Simulation summary

formula, symmetry, method, volume [Å³/atom]
WTeO6, R-3, r2SCAN+rVV10, 11.8
Na3Ge3TaSi2O14, P1, DFT-r2SCAN, 12.0